DFT results

Formula  Space group  Case  Theory  Calculated band gap [eV]
In3P2As  I-4m2  -  r2SCAN  0.69
ordered W<sub>0.5</sub>Mo<sub>0.5</sub>O<sub>3</sub>  Cmm2, orthorhombic  -1.5% axial strain in the [001] direction  HSE06@PBE  2.95
Sb<sub>2</sub>AsPO<sub>10</sub>  C2, monoclinic  uniaxial [001] strain of -2.25%, laterally clamped  HSE06@PBE  4.05
WGeSi  I4mm, tetragonal  (100) plane strained biaxially by +2.25%  LAK  0.00